We ran DFT-r2SCAN on Heusler LuCu<sub>2</sub>In and found that its resistivity ρ at 300 K is 14.0 μΩ·cm.
We ran DFT-r2SCAN on Mg<sub>2</sub>Zn<sub>3</sub>Al in P6<sub>3</sub>/mmc, No. 194 and found that its net magnetic moment μ is 0.00 Bohr magnetons per atom.
When Na2BaMgP in P4/nmm is calculated with r2SCAN+rVV10, from the optical spectrum, the Drude plasma energy ħω_p is 3.32 eV.
We ran DFT-r2SCAN on CsCo<sub>2</sub>Sb<sub>2</sub> in I4/mmm, No. 139 (no spin) and found that its formation energy is -0.09 eV atom⁻¹.
We ran DFT-r2SCAN on Bi2ScInO6 in R3 and found that its formation energy is -2.04 eV atom⁻¹.
We ran r2SCAN, under hydrostatic pressure on LaPaO<sub>4</sub> in R-3m, No. 166 and found that its bulk modulus B under hydrostatic conditions is 188 GPa.
When Hg3GeF6 in Cmmm is calculated with an independent-particle absorption spectrum (r2SCAN, shifted to HSE06's gap) (remark: by direct transitions alone, 0.40 eV above the indirect gap), the optical absorption edge taken at α = 1 μm⁻¹ is 2.37 eV.
When K3TmU3O12 in R-3m is calculated with DFT-r2SCAN, the volume is 16.0 Å³ per atom.
When BiBrCl<sub>2</sub> in Immm, No. 71 is calculated with r2SCAN+D4, the CBM effective mass is 0.18 m₀.
When ZrAl3-type Pd3In in I4/mmm is calculated with DFT-PBEsol, the logarithmic average phonon frequency ω<sub>log</sub> is 12.8 meV and the λ⟨ω²⟩ is 16 meV².
When ScZrCN in P4/mmm, No. 123 is calculated with DFT-r2SCAN, the resistivity ρ at 300 K is 16.0 μΩ·cm.
We ran DFT-HSE06 on PbTiOF4 in C2 and found that its calculated electronic band gap is 5.19 eV.